DFT results

[vdW-DF-C09] triclinic CuAuCdGeS3Te (P1, no. 1) (remark: doubtful: it includes the strain energy of another functional's geometry): energy of mixing from Cu2CdGeS3Te and Au2CdGeS3Te in the Cm structure = -0.917 meV/atom